formula & space group & system & experiment & method & remark & net magnetic moment μ [μ_B/atom] \\
\hline
CaCoNiGe$_{2}$ & I-4m2 & (100) slab, 7.9 Å thick film & - & DFT-PBEsol & - & 0.0 \\
ordered Ba$_{0.5}$Sr$_{0.5}$Co$_{2}$O$_{3}$ & C2/m & - & - & DFT-r2SCAN & - & 0.3 \\
Ir3Co4 & P-1 & (010) surface, 10.4 Å film & - & DFT-HSE06 & doubtful: the cells may be in different spin or electronic states, so their differences needn't come from the stated change & 1.6 \\
Ni2MnGa & I4/mmm & (100) surface, 3.7 Å film & - & DFT-PBEsol & - & 1.1 \\
HfTa$_{2}$Nb$_{2}$ & - & film with its surfaces parallel to the (0001) planes, ~10 Å thick, indexed on the ordered crystal's axes, outermost Ta replaced by Ti & - & DFT-HSE06 & - & 0.6 \\
Fe2SiGe & P21 & - & FeSi0.5Ge0.5 (alloy, cubic FeSi type, P213): saturation moment per atom 0.1 μB (polycrystal, 5 K, spontaneous moment, SQUID magnetometry) & N12 & - & 0.4 \\
Y2RuCo & Fm-3m & (110) surface, 7.1 Å film & - & DFT-r2SCAN & - & 0.4 \\
Ti$_{3}$Co$_{2}$Cu & - & film with its surfaces parallel to the (110) planes, film thickness ~8 Å & - & DFT-r2SCAN & doubtful & 0.0 \\
CoRhF$_{6}$ & R-3 & (11-20) slab, 7.4 Å thick film & - & DFT-PBEsol & - & 0.5 \\
Ni$_{2}$P$_{2}$O$_{7}$ & C2/m & (110) slab, 5.0 Å thick film & - & vdW-DF-cx & not the ground state & 0.4 \\
BaGdO$_{3}$ & R-3c & (10-10) slab, 3.6 Å thick film & - & HSE12s & - & 1.2 \\
NiCu$_{5}$ & P-3m1 & (11-20) slab, 6.3 Å thick film & - & DFT-r2SCAN & - & 0.1 \\